First-principles data

formula	case	functional	remark	result
clean Si0.5Ge0.5(001)-2×1	band of the Si-H stretch of SiH3 bonded to Si (one mode per cell) at the reacting site after the step SiH4(g) → SiH3* + H* (at the two atoms of one dimer (bare Si and bare Si)), 2.5 nm² cell	DFT (PBEsol)	the product may have lower forms	ω_harm 2144 cm-1
gas-phase reaction HfEt → Hf + Et	-	ωB97M-V//PBE0-D3(BJ)	not checked against measurements; spin-orbit coupling is treated only roughly	bond dissociation energy at 298 K (as an enthalpy) 223.1 kJ mol⁻¹; Gibbs energy change on reaction at 298 K and 1 bar 188 kJ mol⁻¹; Gibbs energy change on reaction at 500 K and 1 bar 162 kJ mol⁻¹; Gibbs energy change on reaction at 700 K and 1 bar 137 kJ mol⁻¹
wurtzite GaN with Zn on 25% of the cation sites and W on 8.33% of the cation sites	stress-free, one quasi-random Ga32Zn12W4N48 cell, single domain	HSE06 hybrid DFT	not checked against measurements	piezoelectric tensor component e33 0.62 C m⁻²; piezoelectric tensor component e31 -0.23 C m⁻²; piezoelectric tensor component e15 -0.18 C m⁻²; effective piezoelectric stress coefficient e31,f of a clamped film -0.41 C m⁻²
amorphous hydrogenated silicon carbide (a-SiC:H) containing 42 at.% hydrogen (Si40C44H60 model)	reaction Si-CH3 + H2 → Si-H + CH4 of one molecule with one Si-CH3 bond, at one 1.88 Å bond picked as typical, with the attacked Si bonded to 4 C, and the leaving C to 3 H and 1 Si at angles of 106°, 108° and 120° to the bond	transition-state theory on r²SCAN+rVV10	not checked against measurements; the glass is a bond-switching model; other bonds change too; no tunnelling or back reaction	pre-exponential factor including the ZPE term at 900 °C (log10 of the value in s⁻¹) 11.6
molybdenum (111) substrate carrying an adsorbed layer of atomic carbon	1.2 nm² cell	RPBE//rev-vdW-DF2	lies above a mixture of thinner and denser layers in rev-vdW-DF2	average formation energy per adsorbate at a coverage of 3.3 nm⁻², relative to gas-phase CH4 and H2 1.47 eV
hydroxylated α-Al2O3(0001) with 15.3 bridge-bonded OH per nm², in which 10.2 OH per nm² have been substituted by F	removal of one surface atom as AlF3(g), 1.37 nm² cell	HSE06//r²SCAN+rVV10	not checked against measurements; an upper bound	energy of removal at the most favourable site found, using surface ligands where any are needed 3.72 eV
antipolar o-HfO2 (Pbca) with 3.12% Sr cation substitution compensated by 1.56% vacancies on the O sublattice	clamped to the polar phase's (111) plane at +1% biaxial strain, in its own lowest orientation, one quasi-random Hf31SrO63 cell	DFT (PBEsol)	not checked against measurements	shortest pseudocubic lattice parameter 5.035 Å; median of the three pseudocubic lattice parameters 5.088 Å; length of the longest pseudocubic cell edge 5.258 Å
atomic iodine adsorbed on the Al-terminated (100) surface of RuAl with 20.5 preadsorbed oxygen atoms per nm²	1.07 nm² cell	optB88-vdW//rev-vdW-DF2	the same calculation in rev-vdW-DF2 missed its lab check on clean surfaces; the surface itself rearranges; the layer rearranges into a lower form than its reference; may include a further rebuilding of the surface	Ead (negative = bound) -2.03 eV; coverage-induced change in adsorption energy from the clean surface (positive if weaker) 1.12 eV
rock-salt magnesium oxide	point defect O(i), charge -1, spin 1/2, about D3d symmetry, nucleus: Mg with 6 O at 2.11 to 2.17 Å, 2.63 Å from the atom with the most spin, mean of 2 alike	PBEsol on HSE06 geometries	this charge is never the stable one	CQ(²⁵Mg) 2.13 MHz; spin-up minus spin-down electron count in the atom's Voronoi cell 0.005 electrons
wurtzite AlN with 8.33% Y on the cation sublattice	(0001) film at +1% biaxial strain, one quasi-random Al44Y4N48 cell, single domain	DFT-LDA	not checked against measurements	second-order elastic constant C11 336 GPa; second-order elastic constant C12 134 GPa; second-order elastic constant C13 118 GPa; second-order elastic constant C33 291 GPa; second-order elastic constant C44 109 GPa
SiMe2Cl2 adsorbed on bare CoSi2(111), ending in a Si-Co-Si trilayer	coverage 0.91 per nm², intact	r²SCAN+rVV10	at best metastable, as a reacted form is lower in r2SCAN+rVV10	d_min(Cl_ads···Si_surf), nonbonded 3.79 Å
cubic diamond (carbon)	Cu interstitial migration, path: the lowest for long-range travel, charge 0	DFT (PBEsol)	a rival form or path lies close; the same calculation in r2SCAN missed its lab check	lowest principal component of the activation elastic dipole tensor, transition state minus the orientation average of the ground state (positive if the crystal expands) -20.5 eV; intermediate principal value of the saddle-point elastic dipole tensor relative to the orientation-averaged ground state (positive = expansive) -11.6 eV; maximum eigenvalue of the elastic dipole difference P_saddle − ⟨Pgs⟩, with ⟨ ⟩ the average over orientations (positive = expansive) 24.2 eV